Simulation summary

Crystal	Space group	Case	Theory	Remark	Result
4H-SiC	P63mc	Ti on Si's site next to interstitial O, 4H polytype, charge -2, on the Si site with 4 C at 1.88 to 1.89 Å, atom: Ti with 1 O at 1.90 Å and 4 C at 2.06 to 2.11 Å, part of the defect	HSE06 ΔSCF on r²SCAN geometries	such values missed their lab check, which had only other elements	Ti 2p core-level binding energy shift relative to substitutional Ti on the Si site in charge state 0 -0.84 eV
hafnium zirconate	Pc	Y_Hf–Ti_Hf center, polar orthorhombic phase, Hf and Zr in alternate (001) planes, charge -1, atom: Ti with 7 O at 1.82 to 2.50 Å, part of the defect	PBEsol ΔSCF on r²SCAN geometries	such values missed their lab check, which had only other elements	Ti 2p core-level binding energy shift relative to substitutional Ti on the Hf site in charge state 0 -0.25 eV
orthorhombic Hf0.5Zr0.5O2 between TiN(111) electrodes with 5.6 more O per nm²	-	Ti atom (bonded to 3 N at 2.00 to 2.18 Å, 3 O at 2.17 to 2.66 Å and 1 F at 2.41 Å; bonded to the added F; in the electrode's outer plane that the polarization points towards) at interstitial F (1.6 Å into the electrode from the electrode's outer plane that the polarization points towards) in a stack	r²SCAN ΔSCF	atoms' shifts narrowly missed their lab check; one small model of the interface; the oxide has a head-to-head domain wall; includes a wider rearrangement of the stack; atoms move off their sites; the defect has rebonded away from its first site	Ti 2p core-level shift relative to the same atom in the defect-free structure 0.15 eV